DFT results

Co2 Fe1 Ni9 (space group P4/mmm), at 8 GPa
functional: HSE06
remark: doubtful: the cells may be in different spin or electronic states, so their differences needn't come from the stated change
net magnetization: 1.16 μB per atom